Computed values

## ferroelectric orthorhombic HfO2, substitutional W impurity at the Hf site, charge -2, spin 1, about C1 symmetry, nucleus: Hf with 8 O at 2.03 to 2.76 Å, 3.7 Å from the atom with the most spin
PBEsol on HSE06 geometries results
remark: this charge is never the stable one; the electron may be partly the host's own
spin-up minus spin-down electron count in the atom's Voronoi cell: 0.011 electrons

## diamond cubic Si [Fd-3m], interstitial Cu, charge 0, spin 1/2, about Td symmetry, nucleus: Si with 4 Si at 2.35 to 2.36 Å, 4.78 Å from the atom with the most spin, mean of 4 alike
HSE06 results
remark: probably depends on the cell's size
spin-up minus spin-down electron count in the atom's Voronoi cell: 0.027 electrons
l = 0 projected spin population in the atom's PAW sphere: 0.007 electrons
PAW-sphere p spin population of the atom: 0.007 electrons

## 4H-SiC, interstitial Ru atom, 4H polytype, charge -1, spin 1/2, about C1 symmetry, nucleus: Si with 4 C at 1.76 to 1.90 Å, 3.81 Å from the atom with the most spin
PBEsol on HSE06 geometries results
spin-up minus spin-down electron count in the atom's Voronoi cell: 0.009 electrons

## ordered Hf0.5Zr0.5O2 [Pc, no. 7], pair made of a substitutional La impurity at the Zr site and an interstitial H atom, polar orthorhombic phase, Hf and Zr in alternate (001) planes, charge +1, spin 1/2, about C1 symmetry, nucleus: Hf with 7 O at 2.02 to 2.34 Å, 2.08 Å from the atom with the most spin
DD-PBE0 on HSE06 geometries results
remark: a lower, rearranged state exists
spin-up minus spin-down electron count in the atom's Voronoi cell: -0.011 electrons